At the DFT (r2SCAN) level, In<sub>2</sub>Ga<sub>2</sub>Al<sub>2</sub>Sb<sub>5</sub>As in Pm, #6 (remark: doubtful: the gap is so narrow that the bands may be crossed or inverted) shows a calculated VBM–CBM gap of 0.1 eV.

According to DFT (PBEsol), the (010) surface of MgZn2O3 in Imm2 (14.5 Å film) has a surface energy σ of 1.1 J/m^2.